ωB97M-V/SMD//B3LYP-D4 run on aqueous-phase attack of the HF2⁻ ion that cleaves the Si–N bond of Si(NHSiH3)F2-NHSiH3 (a cluster representing silicon nitride), with 3 extra explicit water molecules and 1 M etchant, via an associative route (remark: this method missed its lab check) finished: ΔG(INT3, adduct) vs. separated reactants at 25 °C = -0.5 kJ mol⁻¹